- HfTiS2Se2 (space group Pm), neutral S vacancy (next to 2 Hf and 1 Ti), 24-atom cell: PBE+D3(BJ) (remark: doubtful) density of states within about 0.4 eV of the Fermi level 0.352 states/eV per atom
- LiPd2Cu (space group Fm-3m), Fe substituting for Pd, 1 in 16: r²SCAN+rVV10 density of states within about 0.4 eV of the Fermi level 0.403 states/eV per atom, spin polarisation near the Fermi level -22.14 %, net spin moment of the cell 3.904 μB, largest spin moment on one atom 3.391 μB